Calculated properties

Calculations on the band of the Si-O stretch of OH bonded to Si (mixed with the bend of OH bonded to Si; motion of the slab's own bonds; 5 modes per cell) at the reacting site before the step Hf-O-H* + AlMe3 → Hf-O-AlMe2* + CH4 (earlier: HfCl4 binds at O-H and loses Cl as HCl, then H2O replaces the grafted group's Cl with OH, releasing HCl (three times)) on α-cristobalite SiO2(101) with 4.9 single silanols per nm² (1.6 nm² cell) with r2SCAN+rVV10 (remark: not checked against measurements) yield an out-of-plane IR intensity per cell of 290 km/mol.